Calculated properties

Rh4 Ti1 Zr3 [P4/mmm] by r²SCAN → λ_dip (reflectance) 450 nm, reflectance R(λ_dip) 44 %
Zr4In2N [I41/amd] by r²SCAN → λ_dip (reflectance) 450 nm, reflectance R(λ_dip) 49 %
As1 S2 Sc6 Se3 [C2/m] by r²SCAN → λ_dip (reflectance) 490 nm, reflectance R(λ_dip) 14 %
Sr2Pt3GaAl4 [P-4m2] by r²SCAN → λ_dip (reflectance) 720 nm, reflectance R(λ_dip) 63 %